Computed values

According to ωB97X-D3(BJ), gaseous InH3(C2H4)⁻ (doublet, anion of: (ethylene)trihydridoindium) has a Hirshfeld spin population on the ethylene ligand of 0.85.